First-principles data

Task: estimate the r2SCAN meta-GGA result for Sc$_8$CdAg$_3$ (No. 12).
Answer: ΔH$_f$ -0.15 eV atom⁻¹

Q: What does mBEEF give for CoMg4 (Pm-3m)?
A: The ΔH$_f$ is 0.34 eV atom⁻¹.

Task: estimate the r2SCAN meta-GGA result for Ti8Ge4AlSnPb2 (C2/m).
Answer: ΔH$_f$ -0.26 eV atom⁻¹

Task: estimate the DFT (PBEsol) result for Zr8Ga3Co (P422).
Answer: ΔH$_f$ -0.42 eV atom⁻¹

Q: What does DFT (PBEsol) give for Co4ZnAl5 (P4/mmm)?
A: The ΔH$_f$ is -0.48 eV atom⁻¹.

Q: What does r2SCAN meta-GGA give for Pd$_3$Ag$_2$Sn (No. 65)?
A: The ΔH$_f$ is -0.30 eV atom⁻¹.

Task: estimate the r2SCAN meta-GGA result for ZnGeSbP (No. 24).
Answer: ΔH$_f$ -0.10 eV atom⁻¹

Task: estimate the optB86b-vdW result for Ta12OsRu3 (I4/mmm).
Answer: ΔH$_f$ -0.27 eV atom⁻¹